Calculated properties

formula, space group, system, functional, result
4H-carborundum, -, "Hg substitutional on Si, 4H polytype, charge -1, spin 1/2, on the hexagonal site of Si, about C1 symmetry, nucleus: C with 3 Si at 1.84 to 1.85 Å and 1 Hg at 2.22 Å, with the most spin", PBEsol on HSE06 geometries, isotropic ¹³C hyperfine coupling a 23.0 MHz; axial ¹³C hyperfine coupling b (A∥ = a + 2b) 28.3 MHz; net spin on the atom (in its Voronoi cell) 0.294 electrons
carbon, "Fd-3m, No. 227", "complex formed by a native C interstitial and Si on a lattice site, charge +1, spin 1/2, about Cs symmetry, nucleus: C with 4 C at 1.36 to 1.54 Å, 2.31 Å from the atom with the most spin", DFT-HSE06, isotropic ¹³C hyperfine coupling a 34.8 MHz; axial ¹³C hyperfine coupling b (A∥ = a + 2b) 3.35 MHz; net spin on the atom (in its Voronoi cell) 0.021 electrons; net s spin on the atom (in its PAW sphere) 0.005 electrons; net p spin on the atom (in its PAW sphere) 0.014 electrons